Calculations on a (0 0 1)-oriented surface of monoclinic Ni2V4MoO15 (nickel vanadium molybdenum oxide) (No. 12) with HSE06, as a correction to r2SCAN+rVV10 yield an ionisation energy by HSE06 of 7.56 eV and an electron affinity by HSE06 of 4.03 eV.

With r2SCAN meta-GGA, we obtain for tetragonal Na-Ta-Bi compound NaTa9Bi2 (No. 123) a bulk modulus of 98 GPa.